[r2SCAN] In7GaAl2P6As4 [C2]: electron effective mass m* = 0.08 mₑ
[r2SCAN+D3(BJ)-ATM] Ca4InSb [P4/mmm], Cd substituting for Sb, 1 in 4: electronic DOS in a window of about ±0.4 eV centered on the Fermi energy = 0.524 states/eV per atom
[r2SCAN+SOC] NiTeO [No. 129], N-for-O substitution, 25% N: electronic DOS in a window of about ±0.4 eV centered on the Fermi energy = 0.654 states/eV per atom
[SOGGA] (101)-oriented Cu₄Pd₅W surface [No. 123], 11.0 Å film (remark: doubtful: it includes the strain energy of another functional's geometry): surface energy = 2.27 J/m²
[r2SCAN] rhombohedral barium titanate, Rh-for-Ti substitution, 1 in 7: net spin magnetisation per cell = 1 μB, largest local magnetic moment (spin contribution) = 0.543 μB
[HSE06] CdO [Pmmn], neutral Cd interstitial, 24-atom cell: calculated width of the largest electronic gap close to EF = 0.449 eV, calculated HOMO-LUMO gap = 0.000 eV; vs expt.: undoped CdO (Fm-3m): optical gap = 2.3 eV (direct)
[PBEsol] (100)-oriented Al₂Pt₂Ba surface [No. 139], 8.5 Å film: work function Φ = 3.47 eV
[SCAN+rVV10] A15 AuNb₃, Ir-for-Nb substitution, 1 in 24 (remark: doubtful: it includes the strain energy of another functional's geometry): energy of substitution = -0.54 eV